compound, space group, case, method, distance between Cd and its nearest O neighbour [Å], Cd–O stretching force constant for the nearest O atom [eV/Å²], Cd–O distance (2nd to 3rd nearest O atoms) [Å], bond-stretching force constant between cadmium and each of its 2nd to 3rd closest oxygen atoms [eV/Å²], Cd–O distance (4th nearest O atom) [Å], bond-stretching force constant k between Cd and its 4th closest O atom [eV/Å²]
beta-gallium oxide, "C2/m, #12", "Cd at the Ga position (Cd(Ga)), charge state -1, on the octahedral gallium site", r2SCAN, 2.15, 7.7, 2.19, 6.3, 2.27, 4.4